amorphous-phase InGaZnO₄, O atom (bonded to 3 In and 1 Zn; 3.49 Å from the defect) at interstitial H (charge -1; as a hydroxyl; nearest metals In at 2.6 Å, Zn at 2.6 Å, Ga at 2.7 Å, Ga at 2.8 Å and In at 3.0 Å) by r2SCAN (remark: not checked against measurements; a learned potential made the glass; metals trap two of the electrons, and in HSE06 such forms are almost never as stable as charge +1; includes a lasting rearrangement of the glass; without the cell's charged background, about 0.2 eV higher per unit of positive charge; with the core hole its sign may differ) → initial-state O 1s binding-energy shift (relative to its element's mean in the defect-free film) -0.27 eV, initial-state O 1s binding-energy shift (relative to the same atom without the defect) -0.14 eV